Simulation summary

## orthorhombic copper germanium sulfide [Imm2, orthorhombic]
SG4 results
average DOS within approximately ±0.2 eV of the Fermi level: 0.090 states/eV per atom

## tetragonal BaFMgP [P4/nmm, tetragonal], (1 0 1)-oriented surface, 7.8-Å-thick slab
HISS+SOC results
E_vac − E_VBM: 4.93 eV